Computed values

Calculations on a slab model of the antipolar orthorhombic Pbca Hf₀.₅Zr₀.₅O₂ (100) surface (free-standing, 5 cation layers) (indices based on a 10.0 × 5.2 × 5.1 Å unit cell, layered Hf/Zr ordering, bare surfaces) with one-shot HSE06 on r²SCAN+rVV10 orbitals and geometries (remark: not checked against measurements; the k-mesh can miss a band edge) yield a χ (from bulk CBM, face with higher E_vac) of 3.16 eV and an E_vac − E_CBM(bulk) at the face with the lower vacuum level of 2.87 eV. With HSE06 on r²SCAN+rVV10 geometries, we obtain for a substrate-free HfO₂ film 8 cation layers thick, cut parallel to the (100) plane of the monoclinic P21/c crystal (clean slab) (remark: not checked against measurements; the k-mesh can miss a band edge) a bulk-referenced electron affinity (average of the two surfaces) of 3.01 eV. With one-shot HSE06 on r²SCAN+rVV10 orbitals and geometries, we obtain for a substrate-free ZrO₂ film 6 cation layers thick, cut parallel to the (100) plane of the monoclinic P21/c crystal (oxygen replaced with nitrogen on both faces, 1 × (3 out, 2 in) per face per 28 Å² cell) (remark: not checked against measurements; the k-mesh can miss a band edge) a bulk-referenced electron affinity (average of the two surfaces) of 1.34 eV. Calculations on a free-standing (110) film of 8 cation layers cut from zinc blende (F-43m) AlN (indexed on a 4.4 × 4.4 × 4.4 Å cell, bare) with HSE06 on r²SCAN+rVV10 geometries (remark: not checked against measurements; the k-mesh can miss a band edge) yield a bulk-referenced electron affinity (average of the two surfaces) of 2.38 eV. Calculations on a free-standing (100) film of 8 cation layers cut from anatase (I41/amd) TiO2 (at -2% biaxial strain, bare) with one-shot HSE06 on r²SCAN+rVV10 orbitals and geometries (remark: not checked against measurements; one-shot gaps come out too wide in this compound; the k-mesh can miss a band edge) yield an electron affinity E_vac − EC (avg. of both sides) of 3.95 eV and a calculated energy gap (counting any surface states) of 4.12 eV.